1. LiHCl2 (P63/mmc): HSE calculated band gap E_g 6.97 eV
2. zincblende CdO: HSE calculated band gap E_g 0.99 eV [measured: CdO (rocksalt, Fm-3m): band gap = 0.84 eV (300 K, indirect)]